Simulation summary

## OH-terminated amorphous HfO₂ (6.7 OH nm⁻²), reaction C2F3O2* + H2O → CF3COOH + OH* at a full inhibitor layer of CF3COOH (bound by CF3COOH + OH* → C2O2F3* + H2O; 4.2 per nm²), 1.19 nm² supercell
optB88-vdW//r2SCAN+rVV10 results
remark: r2SCAN+rVV10 missed its lab check on layers' densities and losses; a higher saddle may lie on the way; one patch of a glass that a learned potential made
ΔE‡ (from the adsorbed state): 1.56 eV
ETS relative to the separated reactants: 0.37 eV

## OH-terminated amorphous Al₂O₃ (7.2 OH nm⁻²), reaction C11H19O2* + H2 → Hthd + H* at a full inhibitor layer of 2,2,6,6-tetramethyl-3,5-heptanedione (enol) (bound by Hthd + OH* → C11H19O2* + H2O; 1.8 per nm²), 1.11 nm² supercell
ωB97M-V//r2SCAN+rVV10 results
remark: r2SCAN+rVV10 missed its lab check on layers' densities and losses; a higher saddle may lie on the way; crowded by its periodic images; one patch of a glass that a learned potential made; the slab has a lower form
ΔE‡ (from the adsorbed state): 2.11 eV
ETS relative to the separated reactants: 1.94 eV